Calculated properties

formula, system, method, remark, result
the hcp Ru(0001) / 12.3 N atoms per nm² / hcp Ru(0001) junction, "listed from the bottom up, close-packed rows parallel", r2SCAN, an idealized interface, "Bader charge of interlayer N, averaged over atoms -1.01 e; minimum N-Ru distance 1.97 Å"
hcp Ru(0001) / ~15 Å melt-quenched TaN / hcp Ru(0001) junction, "the lowest in energy of 3 small samples, listed from the bottom up, close-packed rows parallel", r2SCAN, a learned potential made the glass, "Bader charge of interlayer N, averaged over atoms -1.66 e; Bader charge of interlayer Ta, averaged over atoms 1.74 e"
fcc Cu(111)/N/fcc Cu(111) junction with 7.5 N atoms per nm², "listed from the bottom up, close-packed rows parallel, the two leads twinned", r2SCAN, an idealized interface; a lower structure may exist, "Bader charge of interlayer N, averaged over atoms -1.28 e; minimum N-Cu distance 1.86 Å"
C54 TiSi2(001) / 7.7 N atoms per nm² / bcc Mo(110) junction, "listed from the bottom up, matched at 4:11 surface cells, strained by up to 2%, each crystal's close-packed rows turned from the last one's by 13°, with a the shortest axis and c the longest", r2SCAN, an idealized interface; a lower structure may exist, "Bader charge of interlayer N, averaged over atoms -1.49 e; minimum N-Si distance 2.96 Å; minimum N-Ti distance 2.10 Å; minimum N-Mo distance 1.95 Å"
the CsCl-type RuAl(110) / 7.9 N atoms per nm² / CsCl-type RuAl(110) junction, "listed from the bottom up, close-packed rows parallel", r2SCAN, an idealized interface; a lower structure may exist, "Bader charge of interlayer N, averaged over atoms -1.77 e; minimum N-Al distance 1.82 Å; minimum N-Ru distance 2.05 Å"
the bcc Mo(110) / 7.1 N atoms per nm² / bcc W(110) junction, "listed from the bottom up, strained by up to 0.3%, close-packed rows parallel", r2SCAN, an idealized interface, "Bader charge of interlayer N, averaged over atoms -1.52 e; minimum N-Mo distance 2.04 Å; minimum N-W distance 3.58 Å"
the fcc Ir(111) / about 5 Å of melt-quenched TaN / fcc Ir(111) junction, "the lowest in energy of 3 small samples, listed from the bottom up, close-packed rows parallel, the two leads twinned", r2SCAN, a learned potential made the glass, "Bader charge of interlayer N, averaged over atoms -1.57 e; Bader charge of interlayer Ta, averaged over atoms 2.12 e"